crystal & case & theory & remark & result \\
\hline
gas-phase dissociative ionization e⁻ + InBr3(PMe3) → InBr2(PMe3) + Br⁺ + 2 e⁻ & - & PBE0-D3(BJ)//ωB97X-D3(BJ) & not checked against measurements & thermochemical threshold energy at 0 K 15.24 eV \\
isolated neutral Fe–Co atom pair & lowest electronic state found, unrestricted calculation & scalar-relativistic r2SCAN & - & net number of unpaired spins (1.3 Å apart) 3; net number of unpaired spins (1.4 Å apart) 5; net number of unpaired spins (1.5 Å apart) 5; net number of unpaired spins (1.6 Å apart) 5; net number of unpaired spins (1.8 Å apart) 5; net number of unpaired spins (2 Å apart) 7 \\
bare, unpassivated (100) MgO & surface Mg atom (bonded to 5 O, and to Cl of the adsorbate; level with the adsorbate-free surface's top heavy atom) beside intact adsorbed SiMe3Cl, adsorbed at a surface density of 0.71 × 10¹⁴ per cm² & PBEsol ΔSCF on r2SCAN+rVV10 geometries & its lab check passed, but had no case like this; its calibration, in a metal, may not carry over; at best metastable, as a reacted form is lower & core-level Mg 2p3/2 binding energy (from the vacuum level of the adsorbate-free surface, calibrated to one measured line) 53.61 eV \\
bare Cu(111) & inhibitor layer of benzotriazole (bound by benzotriazole → C6H4N3* + ½ H2), 1.48 nm² cell & rev-vdW-DF2//r2SCAN+rVV10 & r2SCAN+rVV10 missed its lab check on layers' densities and losses & reaction energy per added molecule (from 4 to 4.7 per nm²) -0.66 eV; reaction energy per added molecule (from 4.7 to 5.4 per nm²) 0.74 eV \\